[DFT (r2SCAN)] Cs2LaBiS4 (space group P2/m): mean distance between the cesium site and the 6 closest atoms = 3.518 angstrom
[DFT (r2SCAN)] AgCsO2 (space group C2/c, no. 15): mean distance between the cesium site and the 6 closest atoms = 3.114 angstrom